compound, case, method, remark, net Al growth per cycle (200 °C) [atoms/nm²], net Ni growth per cycle (200 °C) [atoms/nm²], net Al growth per cycle (300 °C) [atoms/nm²], net Ni growth per cycle (300 °C) [atoms/nm²]
thermal ALD cycle Ni(CO)4 → purge → AlCl3 → purge → H2 → purge for NiAl on the Al-terminated (100) surface of NiAl, "doses: 10 Pa for 2 s then 100 Pa for 10 s then 100 Pa for 10 s, with 5 s purges", a mean-field microkinetic model on r2SCAN+rVV10//rev-vdW-DF2 (worse than guessing on published processes), "this model missed its lab check; growth from the precursor alone may be false; the model has no sink for the precursor's carbon, so any that stays limits growth; saturation is unsure, as dense layers rebuild the surface; unlimited, CVD-like growth from an endless supply of gas, off the film's composition, with solid C favoured; the precursor alone deposits more if its residues can form a compound", 0.027, 1.5, 0.23, 130